When Ag3FrK2Sb2 (R-3m) is calculated with HSE, the energy of formation is -0.41 eV per atom.
When NbPtSe2Te2 (P-3m1) is calculated with HSE (remark: doubtful: it includes the strain energy of another functional's geometry), the energy of formation is -0.50 eV per atom.
When AlMn2Pt (P4/mmm) is calculated with GGA-PBEsol (remark: not the ground state), the energy of formation is -0.36 eV per atom.
We ran GGA-PBEsol on CdPb2S3 (Immm) and found that its energy of formation is -0.54 eV per atom.
When Sb2CuCS2 (P3m1) is calculated with r²SCAN, the energy of formation is 0.39 eV per atom.
When Cs2F4InK (Cm) is calculated with GGA-PBEsol, the energy of formation is -2.40 eV per atom.
We ran MACE-MPA-0 (machine-learned potential) on ordered Na2Cd0.5Zn0.5Sn (C2/m) and found that its energy of formation is -0.17 eV per atom.
We ran r²SCAN on Ca2O4Pt (Cmmm) and found that its energy of formation is -2.23 eV per atom.
We ran rev-vdW-DF2 on NbSe6Sn2 (C2/m) and found that its energy of formation is -0.46 eV per atom.
When CoAg2Al2 (Imm2) is calculated with PET-OMat-S (machine-learned potential), the energy of formation is -0.08 eV per atom.
We ran HSE on Ce4Pt3Au (Pmm2) (remark: doubtful: it includes the strain energy of another functional's geometry) and found that its energy of formation is -1.45 eV per atom.
When Li2SiTe3 (Imm2) is calculated with HSE, the energy of formation is -0.62 eV per atom.
When CdGeO3 perovskite (Pnma) is calculated with MS2 (remark: doubtful: it includes the strain energy of another functional's geometry), the energy of formation is -1.50 eV per atom.
When Al4IrNiPt2 (Cmmm) is calculated with GGA-PBEsol, the energy of formation is -0.85 eV per atom.
When HfTaTe6Zr (Cm) is calculated with r²SCAN (remark: doubtful: it includes the strain energy of another functional's geometry), the energy of formation is -0.79 eV per atom.
We ran AM05 on InNi4SbSn2 (Pmm2) (remark: doubtful: it includes the strain energy of another functional's geometry) and found that its energy of formation is -0.21 eV per atom.
We ran optPBE-vdW on MgCu2SnTe4 (Amm2) (remark: doubtful: it includes the strain energy of another functional's geometry) and found that its energy of formation is -0.28 eV per atom.
When Co3Hf2Zr (P4/mmm) is calculated with HSE (remark: doubtful: it includes the strain energy of another functional's geometry), the energy of formation is -0.48 eV per atom.
When Co2Si (P63/mmc) is calculated with WC (remark: doubtful: it includes the strain energy of another functional's geometry), the energy of formation is -0.45 eV per atom. Experiment gives Co2Si (Co2Si type, orthorhombic, Pnma) a formation enthalpy of -27.6 kcal/mol.
We ran HSE on Sn2Te (Cmcm) (remark: doubtful: it includes the strain energy of another functional's geometry) and found that its energy of formation is -0.06 eV per atom.
When ordered LuSe0.8S0.2 (I4/mmm) is calculated with WC (remark: doubtful: it includes the strain energy of another functional's geometry), the energy of formation is -1.72 eV per atom.
When AsLuSbY (R3m) is calculated with MACE-MPA-0 (machine-learned potential), the energy of formation is -1.28 eV per atom.
When La3PdNi2 (P4/mmm) is calculated with RPA@r2SCAN, the energy of formation is -0.32 eV per atom.
When C8NbSi3W4 (P3m1) is calculated with HSE (remark: doubtful: it includes the strain energy of another functional's geometry), the energy of formation is 0.37 eV per atom.
We ran HSE on Cr5Nb (Cmmm) (remark: doubtful: it includes the strain energy of another functional's geometry) and found that its energy of formation is 0.94 eV per atom.
When BaNaSbZn (F-43m) is calculated with GGA-PBEsol, the energy of formation is -0.46 eV per atom.
When C10H8Br2Cl2P2Pt (P-1) is calculated with r2SCAN+D3(BJ), the energy of formation is -0.13 eV per atom.
When MnO6SSr (P312) is calculated with GGA-PBEsol, the energy of formation is -1.88 eV per atom.
We ran PET-OMat-S (machine-learned potential) on Co3IrTi2 (R-3m) and found that its energy of formation is -0.39 eV per atom.
We ran PET-OMat-S (machine-learned potential) on H3IPb2 (P-3m1) and found that its energy of formation is 0.16 eV per atom.
We ran LDA on LaOSc (P4/nmm) (remark: doubtful: it includes the strain energy of another functional's geometry) and found that its energy of formation is -1.84 eV per atom.
We ran HSE on Mo5Ni2 (C2/m) (remark: doubtful: it includes the strain energy of another functional's geometry) and found that its energy of formation is 0.31 eV per atom.